Simulation summary

## MoP (P-6m2), Zr at the Mo position
RPBE on r2SCAN geometries results
remark: not checked against measurements
dissolution energy of Zr with elemental bulk Zr and Mo as reference states: -0.68 eV

## Si (Fd-3m), 90° Shockley partial dislocation with an Pd interstitial, Burgers vector 1/6⟨112⟩, line along ⟨110⟩, glide plane (111), core structure: glide set, with the single-period reconstruction, one defect per 15.4 Å of line
r2SCAN results
d_min(Pd–X) in bulk, X = any neighboring atom, charge state 0: 2.46 Å
Löwdin charge of Pd in the bulk, charge state 0: 0.43 e
relaxation volume Ω_rel in the bulk for charge state 0: 7.8 Å3

## Mn at the coincidence boundary between Cu (111) and Mo (110), Γ = 1/1.11 atoms/nm², 10:8 interface supercell, twisted by 5.3°, Mo lattice strained 0.3% and -1.7%
PBEsol results
remark: not checked against measurements; an idealized interface, with no sites tried inside the Mo
minimum segregation energy over all sites, relative to a substitutional site in bulk Cu (negative if bound): -0.22 eV

## rutile TiO2 with 2 Ti replaced by Zn and 4 by Sb in a supercell of 12 formula units, lowest arrangement found, stress-free, space group Cmmm, the ideal rutile cell's axes a ≤ b
PBEsol on r2SCAN+rVV10 geometries results
remark: this method missed its lab check
high-frequency dielectric constant along a: 5.54
bb component of the electronic dielectric tensor: 5.54
ε∞ along c: 6.29

## excess fluorine atom in a-TaC, mean over sampled cells, zero-point vibrations neglected
r2SCAN results
remark: not checked against measurements; an unconverged hop may be higher; leaves out a cell with no converged saddle; for H in metallic glasses such barriers are mostly above the measured ones; a learned potential made the glass
Ea for permeation from F2(g) per atom: -0.57 eV

## an O vacancy with added H and F near the interface of amorphous Al2O3 on amorphous SiO2, 1.2 Å into the amorphous Al2O3 from interface 1
HSE06 results
remark: one site in one model
net spin magnetic moment in charge state 0: 0.00 Bohr magnetons

## Si2N2O (Cmc21), O on N's site, net spin 0 μB at charge -1 and 1 μB at charge -2, in a metastable form at charge -1
DD-r2SCAN results
remark: one charge is never the lowest (negative U); such values missed their lab check
vertical absorption energy for exciting an electron from the defect at charge -2 to the conduction band: 3.08 eV
Eem^vert (h⁺ capture, initial q = -2): 4.97 eV

## α-Ga2O3 (R-3c) doped with Si on 6.25% of the Ga sites (2.6×10²¹ cm⁻³), periodically doped with neutral impurities, r2SCAN cell parameters from before doping, excluding SOC
r2SCAN results
remark: not checked against measurements
dopant scattering strength for electrons 1.91 eV from the band edge at scattering vector 0.86 Å⁻¹, as rms matrix element times cell volume: 24 eV Å³

## Al_Ga with added F near the a-Al2O3/a-InGaZnO4 interface, distance from interface 1 into the amorphous InGaZnO4: 0.4 Å
HISS results
remark: one site in one model; includes a wider rearrangement of the stack; involves a charge at which the stack's own anions bond to each other; the same calculation in HSE06 missed its lab check
(+2/-1) charge transition level above the a-InGaZnO4 VBM: 2.21 eV

## electron-impact cracking of NbFCl4 gas to NbCl4⁺ + F + 2e⁻
CCSD(T)//ωB97X-D3(BJ) results
remark: not checked against measurements; some of this molecule's thresholds have a large triples correction
thermochemical threshold at 0 K: 12.29 eV

## the aqueous cleavage of the Si-N bond of Si(OH)3-NHSiH3 (a cluster model of silicon nitride) by H3PO4 with H3O⁺, 3 further explicit waters, etchant at 1 mol/L, its parts already together, associative path
PBE0-D3(BJ)/SMD//B3LYP-D4 results
remark: this method missed its lab check
reactant-complex free energy at 25 °C, referenced to the free reactants: 6.9 kJ/mol
ΔG_TS1 relative to the sum of the isolated reactants (Si–O bond making, T = 25 °C): 36.7 kJ/mol
ΔGIM relative to the sum of the isolated reactants (adduct intermediate, T = 25 °C): 1.3 kJ/mol
relative free energy of TS2 at 25 °C (Si-N cleavage, separated reactants taken as zero): 19.1 kJ/mol
relative Gibbs energy of the post-reaction complex (25 °C, separated reactants as zero): -49.3 kJ/mol

## the gas-phase abstraction Rh(Me-amd)(CO)2 + CH3 → Rh(CH3NC(CH3)NCH2)(CO)2 + CH4, Me-amd: N,N'-dimethylacetamidinate
transition-state theory with Eckart tunneling on PW6B95-D3(BJ)//ωB97X-D3(BJ) results
remark: not checked against measurements
log₁₀[k∞(100 °C)/(cm³ molec⁻¹ s⁻¹)]: -15.6
log₁₀[k∞(200 °C)/(cm³ molec⁻¹ s⁻¹)]: -15.2
log₁₀[k∞(300 °C)/(cm³ molec⁻¹ s⁻¹)]: -14.8
log₁₀[k∞(400 °C)/(cm³ molec⁻¹ s⁻¹)]: -14.6

## MgO, B at the Mg position neighboring B at the Mg position, charge 0, atom: Mg with 6 O at 1.97 to 2.13 Å and 1 B at 2.48 Å, 2.5 Å from the defect
HSE06 ΔSCF on r2SCAN geometries results
remark: such values missed their lab check, which had only other elements; the frozen core may make Mg's shifts 10 to 20% too large
EB(Mg 2p) − EB(Mg 2p, perfect crystal): -0.24 eV

## fluorinated bixbyite Y2O3(111), with 9.3 F per nm², etch step *YF2 + HCl(g) → *YF2-Cl + H (on 1 O) (HCl splitting its H-Cl bond), at a site with one Y that starts bonded to O at 2.20, O at 2.22, O at 2.28, O at 2.33, F at 2.29 and F at 2.38 Å, 1.94 nm² cell
HSE06-D3(BJ)//r2SCAN+rVV10 results
remark: one edge is a state of the slab's back; the surface has many forms, and lower ones may exist
calculated thin-slab bandgap (before the etch step, surface states included): 4.44 eV
pre-reaction highest occupied energy level of the slab with respect to vacuum: -6.30 eV
lowest unoccupied level of the slab relative to the vacuum level before reaction: -1.87 eV
calculated bandgap of the thin slab with surface states in the adsorbed-product configuration: 4.42 eV

## m-ZrO2, C at the O position, O site type: 3 × Zr at mean 2.09 Å, spin polarization 0 μB at q = +4 and 1 μB at q = +3
HISS results
remark: it has rearranged away from the named sites; such values missed their lab check
emission FWHM at 0 K for electron capture in charge state +4: 0.59 eV

## a-In-Zn-O (cation ratio In:Zn = 2:1), O atom (bonded to 3 In and 1 Zn; 2.78 Å from the defect) at an O vacancy (charge +2; the missing O was bonded to 2 In and 2 Zn; nearest metals Zn at 2.1 Å, In at 2.4 Å, Zn at 2.5 Å, In at 2.7 Å and In at 3.2 Å)
r2SCAN results
remark: such values missed their lab check; a learned potential made the glass; the sign means little, as η is near 1
¹⁷O quadrupole coupling C_Q (eQV_zz/h): 2.16 MHz
EFG asymmetry parameter η: 0.94